Computed values

bare (0001)-oriented ruthenium surface, surface Ru atom (bonded to H and 9 Ru, and to B of the adsorbate; 0.1 Å above the adsorbate-free surface's top heavy atom; one of 3 alike) beside reacted B2H6 (split into B2H5 (on Ru) and H (on Ru)), adsorbate coverage of 0.99 per nm²; r2SCAN ΔSCF on r2SCAN+rVV10 geometries (remark: its lab check passed, but had no case like this; other products may be lower); Fermi-referenced Ru 3d5/2 XPS binding energy calibrated to a single measured peak: 279.81 eV; XPS chemical shift of Ru 3d5/2 from the substrate component: -0.18 eV; ΔBE_initial(Ru 3d5/2) vs. substrate peak: -0.19 eV; screening component of the substrate-referenced ruthenium 3d5/2 binding-energy shift: 0.01 eV
pristine RuAl (110) facet, surface Ru atom (bonded to 6 Al and 4 Ru, and to F of the adsorbate; 0.1 Å above the adsorbate-free surface's top heavy atom) beside intact adsorbed CF3, adsorbate coverage of 1.00 per nm²; RPBE ΔSCF on r2SCAN+rVV10 geometries (remark: its lab check passed, but had no case like this; its calibration, in a metal, may not carry over; at best metastable, as a reacted form is lower); Fermi-referenced Ru 3d5/2 XPS binding energy calibrated to a single measured peak: 278.63 eV